DFT results

Calculations on CuZnO2 in #156 (at 12 GPa) with PET-OMat-S (machine-learned potential) yield an enthalpy relative to the Cm phase of -11.62 meV/atom.
With r²SCAN, we obtain for MgSiO3 ilmenite (at 2.5 GPa) an enthalpy relative to the Cm phase of -276.4 meV/atom.